[r2SCAN+rVV10 on rescaled PBEsol geometries] Ni-Al compound NiAl (Pm-3m), step edge parallel to [1-11] between (110) terraces, unreconstructed, one layer high, from the vicinal (4 3 -1) surface with terraces 8.2 Å wide (remark: this method missed its lab check): E_step per period along the step = 746 meV, ledge energy per unit length = 150.7 meV/Å
[RPBE on rescaled PBEsol geometries] CoSi2, open step along [11-2] on the (111) surface, fluorite structure, unreconstructed, terrace ending in a whole Si-Co-Si layer, one layer high, from the vicinal (375) surface with terraces 9.4 Å wide, second lowest-energy edge termination in PBEsol at midway chemical potentials, whose least coordinated atom is Si with 5 neighbours, stoichiometric (remark: the same calculation in r2SCAN+rVV10 missed its lab check): E_step per period along the step = 1488 meV, ledge energy per unit length = 225.6 meV/Å
[PBEsol] Mo (Im-3m), step edge parallel to [010] between (100) terraces, unreconstructed, one layer high, from the vicinal (301) surface with terraces 4.7 Å wide (remark: the same calculation in r2SCAN+rVV10 missed its lab check; not converged with the slab's thickness or the k-mesh): E_step per period along the step = 77 meV, ledge energy per unit length = 24.5 meV/Å
[r2SCAN+rVV10 on rescaled PBEsol geometries] RuAl (Pm-3m), step along [1-10] on the (110) surface, unreconstructed, one layer high, from the vicinal (3 3 -1) surface with terraces 8.9 Å wide, lowest-energy edge termination in PBEsol at midway chemical potentials, whose least coordinated atom is Al with 7 neighbours, with 0.5 more Al atoms per period than the crystal and its terraces would have (remark: this method missed its lab check; not converged with the slab's thickness or the k-mesh): step formation energy per period at chemical potentials midway between the elemental limits = 210 meV, ledge energy per unit length at the centre of the chemical potential window set by the pure elements = 49.9 meV/Å, ruthenium-rich step-edge formation energy per repeat (μ_Ru at its pure-element value) = 560 meV, aluminum-rich step-edge formation energy per repeat (μ_Al at its pure-element value) = -140 meV
[RPBE on rescaled PBEsol geometries] tungsten silicide WSi2, step edge parallel to [1-11] between (110) terraces, C11b structure, unreconstructed, one layer high, from the vicinal (3 2 -1) surface with terraces 9.8 Å wide, second lowest-energy edge termination in PBEsol at midway chemical potentials, whose least coordinated atom is Si with 5 neighbours, with 1 more Si atom per period than the crystal and its terraces would have (remark: the same calculation in r2SCAN+rVV10 missed its lab check): step formation energy per period at chemical potentials midway between the elemental limits = 416 meV, ledge energy per unit length at the centre of the chemical potential window set by the pure elements = 91.1 meV/Å, tungsten-rich step-edge formation energy per repeat (μ_W at its pure-element value) = 647 meV, silicon-rich step-edge formation energy per repeat (μ_Si at its pure-element value) = 185 meV
[LDA on rescaled PBEsol geometries] Ru (P6_3/mmc), step edge parallel to [0001] between (10-10) terraces, unreconstructed, terrace ending in a close pair of planes, one layer high, from the vicinal (2-1-10) surface with terraces 4.0 Å wide, lowest-energy edge termination in PBEsol, whose least coordinated atom is Ru with 7 neighbours (remark: the same calculation in r2SCAN+rVV10 missed its lab check): E_step per period along the step = 1194 meV, ledge energy per unit length = 283.0 meV/Å
[LDA on rescaled PBEsol geometries] MoSi2, step along [1-11] on the (110) surface, C11b structure, unreconstructed, one layer high, from the vicinal (4 3 -1) surface with terraces 13.7 Å wide, third lowest-energy edge termination in PBEsol at midway chemical potentials, whose least coordinated atom is Mo with 5 neighbours, with 1 fewer Si atom per period than the crystal and its terraces would have (remark: the same calculation in r2SCAN+rVV10 missed its lab check): step formation energy per period at chemical potentials midway between the elemental limits = 1696 meV, ledge energy per unit length at the centre of the chemical potential window set by the pure elements = 376.9 meV/Å, molybdenum-rich step-edge formation energy per repeat (μ_Mo at its pure-element value) = 1260 meV, silicon-rich step-edge formation energy per repeat (μ_Si at its pure-element value) = 2132 meV
[RPBE on rescaled PBEsol geometries] Cu (Fm-3m), step edge parallel to [011] between (100) terraces, unreconstructed, one layer high, from the vicinal (3 -1 1) surface with terraces 3.8 Å wide (remark: the same calculation in r2SCAN+rVV10 missed its lab check): E_step per period along the step = 140 meV, ledge energy per unit length = 53.7 meV/Å
[PBEsol] titanium nitride TiN (Fm-3m), open step along [11-2] on the N-terminated (111) surface, unreconstructed, one layer high, from the vicinal (375) surface with terraces 7.4 Å wide, second lowest-energy edge termination in PBEsol at midway chemical potentials, whose least coordinated atom is N with 2 neighbours, stoichiometric (remark: the same calculation in r2SCAN+rVV10 missed its lab check; may include a rearrangement that the flat terrace's cell can't make; the unreconstructed terrace may be unstable against steps): E_step per period along the step = 948 meV, ledge energy per unit length = 183.9 meV/Å